Simulation summary

crystal & system & method & remark & result \\
\hline
gas-phase dissociation GeH3(SMe) → GeH3 + SMe & - & B2GP-PLYP-D3(BJ)//ωB97X-D3(BJ) & not checked against measurements & bond dissociation energy at 0 K 3.14 eV \\
the reaction MoO2Cl2* → MoO2Cl* + Cl* on Mo(110) precovered with 10.7 NH per nm² & 1.12 nm² cell & harmonic transition-state theory on RPBE//rev-vdW-DF2 & the layer rearranges into a higher form than its reference, and a lower one may exist; only an estimate, as no saddle converged; may be too fast, as any rise to the separated fragments isn't counted & log10 of the forward rate constant in s⁻¹ (200 °C) 6.0; log10 of the forward rate constant in s⁻¹ (300 °C) 7.3; log10 of the forward rate constant in s⁻¹ (400 °C) 8.2; log10 of the reaction probability per collision from the gas (300 °C, if the layer doesn't block it) -7.8 \\